compound & space group & case & theory & result \\
\hline
SnIn$_2$ZnN$_4$ & No. 82 & shear strain of +2.25% between the [100] and [001] directions & GGA-PBEsol & energy relative to the unstrained cell 1.981 meV/atom; shear stress 1.970 GPa \\
SnNi$_3$Ca$_2$ & No. 166 & - & SevenNet-l3i5 (machine-learned potential) & bulk modulus 81 GPa \\
ordered NbAs$_{0.5}$P$_{0.5}$ & No. 26 & - & HISS & calculated band gap 0.00 eV \\
PbHg3ZnTe5 & R3m & - & r²SCAN & hole mass (harmonic mean over directions) 0.214 m_e \\